compound	space group	system	functional	result
LiSrLaF6	#143	wavelength: 193, thickness: 1000, diameter: 30, bias: 2, gap: HSE06, bands: hse06	AMSET (on HSE06's bands)	mobility of electrons in the photodiode 5.4 cm²/(V s); mobility of holes in the photodiode 0.9 cm²/(V s)
TlTeI3	P21/c	-	r2SCAN+rVV10	magnetic moment 0.00 μB/atom